r2SCAN meta-GGA run on BaMgAu2Al2 (P-3m1) finished: small-sphere absorption in water over the 400–700 nm range = 18 μm²/μm³, small-sphere absorption in water over the 700–1350 nm range = 4.4 μm²/μm³
r2SCAN meta-GGA run on CaScIn4O8 (R3m) finished: absorptive part of the interband relative permittivity at 3 eV = 0.70, absorptive part of the interband relative permittivity at 5 eV = 0.95
r2SCAN meta-GGA run on CaPdIn4 (Cmcm) finished: C44 = 28.0 GPa, C55 = 39.5 GPa, C66 = 21.8 GPa
r2SCAN meta-GGA run on TmMn6Sn6 (P6/mmm) finished: maximum sphere-projected spin moment m_s without 4f moments = 3.62 μ_B, energy difference E_non-AM − E_AM between the most stable non-altermagnetic and altermagnetic orders = -86 meV per magnetic atom